Computed values

FeCoRh2 (P4/mmm) by r²SCAN => n(Fe 3d) per atom summed over filled states 6.4, E_F-referenced center of mass of the occupied Fe 3d partial DOS -3.85 eV, n(Co 3d) per atom summed over filled states 7.5, E_F-referenced center of mass of the occupied Co 3d partial DOS -3.24 eV, n(Rh 4d) per atom summed over filled states 8.4, E_F-referenced center of mass of the occupied Rh 4d partial DOS -3.15 eV
ScZr4In5 (P4/mmm) by r²SCAN => average Sc Bader charge 1.23 e, average Zr Bader charge 0.87 e, average In Bader charge -0.94 e